DFT results

r2SCANh run on PdHf11N16 (P2) finished: net moment = 0.0 μB/atom
r²SCAN run on Na4Li3Ag2Mg3Te8 (P1) finished: net moment = 0.0 μB/atom
r2SCAN+rVV10 run on GaLiO2 (Pnma, orthorhombic) finished: net moment = 0.0 μB/atom
r²SCAN run on C2N3Ti8 (R-3m, rhombohedral) finished: net moment = 0.0 μB/atom
PBEsol run on Sc7Zr11HgB34Bi (P3m1) finished: net moment = 0.0 μB/atom
r²SCAN run on Sr16Ti15PoO48 (R-3) finished: net moment = 0.0 μB/atom
r²SCAN run on MgPtSc8Te8 (R-3, rhombohedral) finished: net moment = 0.0 μB/atom
r2SCAN+rVV10 run on LiO3ScZn (Pnma, orthorhombic) finished: net moment = 0.0 μB/atom
r2SCAN+rVV10 run on Al3Ge20Na4 (Pm-3n, cubic) finished: net moment = 0.0 μB/atom
PBEsol run on K2O4S (Pnma, orthorhombic) finished: net moment = 0.0 μB/atom
HSE06+D3 run on BiTi6S13Cl (P3) finished: net moment = 0.0 μB/atom
r²SCAN run on NaLi2Ni2O4 (C2/m) (remark: the magnetic order is undecided) finished: net moment = 0.1 μB/atom
r2SCAN+rVV10 run on As3CsIn4Se2 (P42/mmc, tetragonal) finished: net moment = 0.0 μB/atom
r²SCAN run on Ir2LaO6 (P-31m, trigonal) finished: net moment = 0.0 μB/atom
r²SCAN run on AgAlTa (P4/nmm, tetragonal) finished: net moment = 0.0 μB/atom
HSE06 run on NiPb15S32 (C2, monoclinic) finished: net moment = 0.0 μB/atom